DFT results

A surface Hf atom (bonded to 5 O and N, and to O of the adsorbate; 1.2 Å below the adsorbate-free surface's top heavy atom) beside reacted CoCp(CO)2 (turned into C7H7CoNO2 (with NH2 from the slab, on Hf)) on aminated (001) surface of monoclinic HfO₂ with 3.8 bridging NH₂ and 3.8 bridging OH groups per nm² (coverage = 0.95/nm2) was studied in PBEsol ΔSCF on r2SCAN+rVV10 geometries (remark: its lab check passed, but had no case like this; the surface is metastable, as it has a lower form; other products may be lower; less sure, as electrons probably drifted into a level that the hole pulls down; less sure for a transition metal in a compound), where its ΔBE(Hf 4f7/2) vs. the substrate peak equals -0.11 eV.
Within HSE, the S–Ge complex (S_{O}–Ge_{Si}) in low quartz (SiO₂) (ground-state configuration in each charge state) (remark: not checked against measurements) is found to have a change in defect formation energy at -1.5% volumetric strain under hydrostatic deformation, charge state 0 of 73 meV, a change in defect formation energy at +1.5% volumetric strain under hydrostatic deformation, charge state 0 of -67 meV, a formation energy at -2% (001) biaxial strain relative to the unstrained crystal, q = 0 of 193 meV, a formation energy at +2% (001) biaxial strain relative to the unstrained crystal, q = 0 of -170 meV, a ΔE_form (-1% strain, uniaxial stress ∥ [100], q = 0, most stable orientation) of 31 meV and a ΔE_form (+1% strain, uniaxial stress ∥ [100], q = 0, most stable orientation) of -68 meV.
Within optB86b-vdW on r2SCAN geometries, vacancy-mediated migration of Ir in Au (Fm3̄m, #225) (replacing gold, with a gold-site vacancy as its partner) (remark: not checked against measurements) is found to have an Em (3D) of 1.55 eV, a peak energy of the highest impurity–vacancy exchange step, measured from the most strongly bound impurity–vacancy pair of 1.55 eV and an Eb(solute–vacancy), with Eb > 0 for attraction of 0.02 eV.
Within r2SCAN molecular dynamics, one impact of a neutral 25 eV Ar atom on rearranged amorphous Al₂O₃ with F (0° incidence, aimed 0.1 Å from the midpoint of the widest opening between the uppermost atoms, line of flight 0.39 Å from an Al atom lying 1.4 Å beneath the top and 1.55 Å from an O atom lying 0.9 Å beneath the top, T_slab = 0 K, depths below the topmost host atom (negative above)) (remark: one trajectory, not a mean; a learned potential made the glass) is found to have a r(projectile–nearest atom) at t = 1.2 fs of 3.70 Å, a r(projectile–nearest atom) at t = 7.1 fs of 3.13 Å, a r(projectile–nearest atom) at t = 13 fs of 2.57 Å, a r(projectile–nearest atom) at t = 19 fs of 1.94 Å, a r(projectile–nearest atom) at t = 25.2 fs of 1.52 Å and a r(projectile–nearest atom) at t = 28.2 fs of 1.57 Å.
Within LDA + Kubo-Greenwood on PBEsol geometries, tungsten atoms randomly occupying aluminum lattice sites in CuAl₂ (I4/mcm, #140) (concentration 18% on the aluminum sublattice, 11.9 per 100 sites overall, frozen ions, orientationally averaged) (remark: a cell changed shape, which a film might not allow) is found to have a residual resistivity ρ0 of 119 μΩ·cm and a residual resistivity per unit defect concentration of 10 μΩ cm per % of sites.
A loss peak (mostly the Ge-H stretch of GeH bonded to three Si) in the infrared difference spectrum (after less before, reacting groups only, field normal to the surface, 20 cm-1 line width) of the step Br* + H* → HBr(g) (at neighbouring atoms of two dimers in one row (Ge-Br and Ge-H)) on Si (001) (2×1 phase, H-capped elsewhere) (2.4 nm² per periodic cell) was studied in r2SCAN+rVV10 (remark: not checked against measurements; the product may have lower forms), where its lost infrared intensity, normalised to one cell and quoted for a single line of matching height equals 18 km/mol.
Within rev-vdW-DF2, CH₂OH adsorbed on the (0001) surface of Ru precovered with 1.9 chd per nm² (1.59 nm² cell, chd: 1,3-cyclohexadiene) is found to have a closest C(ads)–Ru(surf) contact of 2.14 Å, a closest H(ads)–Ru(surf) contact of 2.00 Å, a closest O(ads)–Ru(surf) contact of 2.31 Å, a maximum C-H bond length within the adsorbate of 1.15 Å, a C-O bond length of the adsorbed species of 1.48 Å and an O-H bond length of the adsorbed species of 0.99 Å.